First-principles data

NbCoAl5 (P4/mmm) | DFT-LDA | DOS near EF (about ±0.4 eV): 0.511 states/eV per atom
Al5MoNbTi (P4/mmm, #123), neutral Al vacancy (next to 6 Al, 2 Mo, 2 Nb and 2 Ti), 32-atom cell | r²SCAN | DOS near EF (about ±0.4 eV): 0.506 states/eV per atom
Al3Mn4Ta (P4/mmm, #123), Zr on the Ta site, 1 in 4 | GGA-PBEsol | DOS near EF (about ±0.4 eV): 0.871 states/eV per atom | spin polarisation near the Fermi level: -64.02 % | net spin magnetization integrated over the cell: 23.13 μ_B | largest local magnetic moment (spin contribution): 1.961 μ_B
IrNi3Se8, neutral Se vacancy (next to 3 Ni) in a sheet, 36-atom cell | BLYP | DOS near EF (about ±0.4 eV): 0.560 states/eV per atom
Al3Ru2 (I4/mmm, #139), Si on the Ru site, 1 in 10 | HSE | DOS near EF (about ±0.4 eV): 0.241 states/eV per atom
Zr2Ru2IrRh3 (Fmmm) | r²SCAN | DOS near EF (about ±0.4 eV): 0.930 states/eV per atom | mixing energy relative to ZrRuIr2 and ZrRuRh2 in the P4/mmm structure: -3.030 meV/atom
Ni4SnU (F-43m, #216), Pb on the Sn site, 1 in 4 | GGA-PBEsol (remark: doubtful) | DOS near EF (about ±0.4 eV): 1.492 states/eV per atom | net spin magnetization integrated over the cell: 3.718 μ_B
CrB-type AlZr (Cmcm, #63), Na on the Zr site, 1 in 12 | r2SCAN+SOC | DOS near EF (about ±0.4 eV): 0.683 states/eV per atom
ZrS (P4/nmm) | r²SCAN | DOS near EF (about ±0.4 eV): 0.585 states/eV per atom
HfS8Ti7 (P-6m2, #187) | r²SCAN | DOS near EF (about ±0.4 eV): 0.244 states/eV per atom | mixing energy relative to TiS and HfS in the P-6m2 structure: 4.197 meV/atom
CuGa2Pd3 (P4/mmm, #123), Pt on the Cu site, 1 in 4 | r²SCAN | DOS near EF (about ±0.4 eV): 0.331 states/eV per atom
PdSbSr (P63/mmc, #194), Sn on the Sb site, 1 in 8 | r2SCAN+rVV10 | DOS near EF (about ±0.4 eV): 0.627 states/eV per atom
ScHfRuCo (F-43m), Ir substituting for Co, 1 in 8 | DFT-LDA | DOS near EF (about ±0.4 eV): 0.488 states/eV per atom | largest local magnetic moment (spin contribution): 0.003 μ_B
Mo3Ta (P4/mmm, #123), neutral Mo vacancy (site 4 of 4), 32-atom cell | r²SCAN | DOS near EF (about ±0.4 eV): 0.598 states/eV per atom
Ag2CuAl2 (R3m), neutral Ag vacancy (next to 9 Ag and 3 Cu), 35-atom cell | GGA-PBEsol | DOS near EF (about ±0.4 eV): 0.308 states/eV per atom
Zr2FeAl3 (R-3m), neutral Al-on-Zr antisite, 24-atom cell | GGA-PBEsol | DOS near EF (about ±0.4 eV): 0.840 states/eV per atom | spin polarisation near the Fermi level: -14.85 % | net spin magnetization integrated over the cell: 6.681 μ_B | largest local magnetic moment (spin contribution): 1.788 μ_B